Computed values

- V2N (divanadium nitride) in No. 162, bound F–vacancy pair, with the vacancy on the V site,, F coordinated by 3 V and 1 N: RPBE on rescaled r²SCAN geometries (remark: not checked against measurements) binding energy of interstitial F to the vacancy (positive if they attract, without zero-point energy) 2.01 eV, binding energy of interstitial F to the vacancy (positive if they attract, with zero-point energy from r2SCAN) 2.01 eV
- TaB2 in P6/mmm, F trapped at a vacancy of Ta, F next to 1 B, host B displaced off the lattice sites: r²SCAN (remark: not checked against measurements; the real crystal is probably full of vacancies, unlike this ideal one) binding energy of interstitial F to the vacancy (positive if they attract, without zero-point energy) 3.61 eV, binding energy of interstitial F to the vacancy (positive if they attract, with zero-point energy) 3.60 eV
- Zr in P63/mmc, F trapped at a vacancy, F next to 5 Zr: PBEsol on rescaled r²SCAN geometries (remark: not checked against measurements) binding energy of interstitial F to the vacancy (positive if they attract, without zero-point energy) 0.56 eV, binding energy of interstitial F to the vacancy (positive if they attract, with zero-point energy from r2SCAN) 0.56 eV